DFT results

HSE06 (VASP) run on O2 on Ru(0001) with 1/4 ML O* finished: barrier to O2 dissociation = 0.00 eV, dissociative chemisorption energy ΔE_diss of O2 = -3.62 eV, Φ before O2 adsorption = 5.18 eV
r2SCAN (VASP, unrelaxed, k points: 4, spin orbit: False) run on In for Si in plane 5 (site 3, with 4 Si as neighbours) at a contact of amorphous Ti0.50Si0.50 on Si, sample 8 finished: dopant segregation energy referenced to the bulk = -0.27 eV, electron barrier height shift = 0.859 eV
the mean of r2SCAN and BEEF-vdW run on oxygen adsorbed on a single atomic layer of platinum over silver on palladium (111) finished: adsorption energy of oxygen at a coverage of 1/4 ML = -1.02 eV, incremental adsorption energy of O from 1/4 to 1/2 ML coverage = -0.12 eV, energy of adsorption of additional oxygen from 1/2 up to 1 monolayer coverage = 1.10 eV, ΔΦ at 1/4 ML = -0.17 eV, ω⊥ of adsorbed O at θ = 1/4 ML = 459 cm⁻¹, ΔE_swap of the top two layers with O adsorbed = 0.41 eV per atom
r2SCAN (VASP, unrelaxed, k points: 4) run on Al_Si at the a-Ni0.50Si0.50/Si contact (plane 3, site 3, 4 Si neighbours, sample 4) finished: dopant segregation energy referenced to the bulk = -0.24 eV, electron barrier height shift = 0.288 eV
HSE06 (our DFT code, free layers: 2, layers: 4) run on oxygen adsorbed on a single atomic layer of technetium over iridium on rhenium (0001) finished: adsorption energy of oxygen at a coverage of 1/4 ML = -4.02 eV, ΔΦ at 1/4 ML = -0.03 eV
DFT-HSE06 run on P hopping along Si¹⁺-Si¹⁺-O at a Si(110)/SiO2 interface, model C (entry 42: Si-Si 2.33 Å, Si-O-Si 140°) finished: activation barrier Ea for the diffusion jump = 3.31 eV
the mean of r2SCAN and BEEF-vdW run on O/Ni(1 ML)/Cu(111) (ε = -2%) finished: adsorption energy of oxygen at a coverage of 1/4 ML = -2.53 eV, incremental adsorption energy of O from 1/4 to 1/2 ML coverage = -1.51 eV, energy of adsorption of additional oxygen from 1/2 up to 1 monolayer coverage = 0.07 eV, ΔΦ at 1/4 ML = 0.74 eV, ω⊥ of adsorbed O at θ = 1/4 ML = 504 cm⁻¹, ΔE_swap of the top two layers with O adsorbed = 0.33 eV per atom
r2SCAN (VASP, relaxed) run on substitutional As on Si site 10 (4 Ti and 4 Si neighbors) in the film of the amorphous Ti0.50Si0.50/Si contact (sample 6) finished: dopant segregation energy referenced to the bulk = -0.46 eV, electron barrier height shift = 0.01 eV, volume change on adding the dopant = 1.98 Å^3
BEEF-vdW (Quantum ESPRESSO, layers: 4) run on O2 on the Rh(111) surface strained by -2% with 1/2 monolayer of preadsorbed oxygen finished: barrier to O2 dissociation = 0.59 eV, dissociative chemisorption energy ΔE_diss of O2 = -0.83 eV, Φ before O2 adsorption = 6.59 eV
r2SCAN (CP2K, on a learned potential's structure, mesh ang: 28, transmission mesh ang: 130) run on Ru (10-12) GB + S interstitial (site #1) finished: specific resistance AR = 0.949 fΩ m²
HSE06 (VASP, on relaxed structures, arrangements: 3) run on site-to-site hopping of gallium along the Si⁰–Si²⁺–O linkage at the SiO2/Si(001) boundary (model A, entry 57, Si–Si bond of 2.32 Å, Si–O–Si bond angle of 148°) finished: formation energy with respect to the atom in crystalline silicon = 2.93 eV
the mean of r2SCAN and BEEF-vdW run on oxygen on Os(0001) at -2% strain finished: adsorption energy of oxygen at a coverage of 1/4 ML = -2.40 eV, incremental adsorption energy of O from 1/4 to 1/2 ML coverage = -1.99 eV, ΔE_swap of the top two layers with O adsorbed = 0.00 eV per atom
HSE06 (CP2K, on relaxed structures) run on As hop along an interfacial Si(III)-O-Si(III) unit in Si(001)/SiO2 with interface roughness (across site 21, bridge angle 146°) finished: formation energy with respect to the atom in crystalline silicon = 4.12 eV
DFT-r2SCAN run on Al for Ge in plane 4 (site 3, with 2 Ge and 2 Si as neighbours) at a contact of amorphous Ti0.50(Si,Ge)0.50 on Si0.5Ge0.5, sample 1 finished: volume change on adding the dopant = 0.699 Å^3, residual energy after dopant removal = 0.00071 eV, magnitude of the residual volume change ΔV_res after dopant removal = 0.14 Å^3
kinetic Monte Carlo on PET-MAD (a learned potential) run on oxygen adsorbed on Ni(111) after dosing 3 L O2 at 350 K finished: surface coverage of O atoms = 0.47 ML
LDA (SIESTA, unrelaxed, basis: single-ζ polarised, mesh ang: 28, reach ang: 9, transmission mesh ang: 130) run on Σ5(310) GB in Mo finished: specific resistance AR = 0.611 fΩ m²
BEEF-vdW (VASP) run on oxygen on the (111) face of silver subjected to +0.5% strain finished: adsorption energy of oxygen at a coverage of 1/4 ML = -0.25 eV, ΔΦ at 1/4 ML = 1.2 eV
DFT-r2SCAN run on Ga-for-Ge substitution at plane 4, site 3 (2 Ge + 2 Si coordination) in a-Ti0.50(Si,Ge)0.50-on-Si0.5Ge0.5 contact sample 10 finished: volume change on adding the dopant = -2.28 Å^3, residual energy after dopant removal = 0.00033 eV, magnitude of the residual volume change ΔV_res after dopant removal = 0.42 Å^3
PET-MAD (a learned potential, grain ang: 14, relaxed ang: 9) run on (11-23) grain boundary in Ru with C in hole 2 and its roomy atom taken out and O for its tight atom finished: segregation energy per defect = -1.05 eV, grain boundary energy = 1.10 J m-2, grain boundary excess volume = 1.05 angstrom
the mean of r2SCAN and BEEF-vdW run on oxygen on Co(0001) at -2% strain finished: adsorption energy of oxygen at a coverage of 1/4 ML = -2.49 eV, incremental adsorption energy of O from 1/4 to 1/2 ML coverage = -1.52 eV, energy of adsorption of additional oxygen from 1/2 up to 1 monolayer coverage = -0.59 eV, ΔΦ at 1/4 ML = 0.78 eV, ω⊥ of adsorbed O at θ = 1/4 ML = 512 cm⁻¹, ΔE_swap of the top two layers with O adsorbed = 0.00 eV per atom
HSE06 with spin–orbit coupling run on a-Ti0.50(Si,Ge)0.50/Si0.5Ge0.5 contact sample 17 with interstitial S in the film (site 3, neighbors: 2 Ti, 2 Ge, 2 Si) finished: dopant segregation energy referenced to the bulk = -2.72 eV, electron barrier height shift = -0.026 eV
PET-MAD (a learned potential, grain ang: 16, relaxed ang: 11) run on S-doped Cu Σ11(113) GB (tight substitutional site) finished: segregation energy per defect = 0.15 eV, grain boundary excess volume = 1.61 angstrom
DFT-HSE06 run on B hopping along Si⁰-Si¹⁺-O at a Si(001)/SiO2 interface, model A (entry 29: Si-Si 2.37 Å, Si-O-Si 141°) at -1.2% strain finished: formation energy with respect to the atom in crystalline silicon = 2.69 eV, hop reaction energy (EFS − EIS) = -0.840 eV, activation barrier Ea for the diffusion jump = 0.25 eV
r2SCAN (our DFT code, on a learned potential's structure) run on (10-11) grain boundary in Ru with C substituted at the large-volume site (2× supercell) finished: specific resistance AR = 0.742 fΩ m²